Simulation summary

HfZr3N4 (P4/mmm), (110) surface, 4.5 Å film by r2SCAN → calculated band gap 0.0 eV
Ti2PBi (P63/mmc), (11-20) surface, 5.4 Å film by HSE06 → calculated band gap 0.0 eV
TiRhAs (F-43m, No. 216) by r2SCAN → calculated band gap 1.0 eV
Pd2AgGa, (110) surface slab, approx. thickness 8 Å, Cd instead of the outermost Ag by LDA → calculated band gap 0.0 eV
Ti4Fe2Ir4Pd2ZnGa3 (Fmm2) by HSE06 → calculated band gap 0.0 eV
KRhSe2 (P-3m1), (10-10) surface, 9.9 Å film by r2SCAN → calculated band gap 0.5 eV
Hf2PtSi2 (P4/mbm), (100) surface, 9.5 Å film by PBEsol → calculated band gap 0.0 eV
Cd2ZnHgSe2Te2 (Cm) by HSE06 → calculated band gap 0.5 eV
LaBi2Sb2 (Cmcm), (100) surface, 9.0 Å film by HISS → calculated band gap 0.0 eV
PdAuIn2 (110) surface (Fm-3m, No. 225), t_film = 9.4 Å by PBEsol → calculated band gap 0.0 eV
CuHgSI (Pna21), (010) surface, 8.3 Å film by HISS → calculated band gap 2.5 eV
plutonium antimonide (001) surface (Fm-3m, No. 225), t_film = 6.2 Å by WC → calculated band gap 0.0 eV